clean NiAl(110) slab, surface Ni atom (bonded to 6 Al and 4 Ni, and to As of the adsorbate; level with the adsorbate-free surface's top heavy atom) beside intact adsorbed AsH3, coverage 1.08 per nm² / r2SCAN on r2SCAN+rVV10 geometries (remark: at best metastable, as a reacted form is lower) / ground-state Bader charge of Ni: -1.39 e / Bader charge of Ni with the core hole (hole charge included): -0.61 e
bare NiSi(010), in the setting Pnma, whose b is the shortest axis, surface Ni atom (bonded to 4 Si, and to Cl of the adsorbate; 0.2 Å above the adsorbate-free surface's top heavy atom) beside reacted WCl6 (split into Cl4W (on Ni and Si) and 2 × Cl (on Si)), coverage 0.89 per nm² / r2SCAN on r2SCAN+rVV10 geometries (remark: the thin slab distorts; the surface is metastable, as it has a lower form; other products may be lower) / ground-state Bader charge of Ni: -0.27 e / Bader charge of Ni with the core hole (hole charge included): 0.08 e